Calculated properties

aqueous half-reaction [Cu(C2H2O2S)(H2O)3] + e⁻ ⇌ [Cu(C2H2O2S)(H2O)2]⁻ + H2O, ligand, in any protonation state: thioglycolate
functional: r2SCAN-D4/SMD//B3LYP-D4 with no outer waters and a literature proton hydration energy
remark: the same calculation in ωB97M-V/SMD missed its lab check; the method's mean absolute error on like measurements is 0.26 V
standard half-cell reduction potential versus SHE: -0.33 V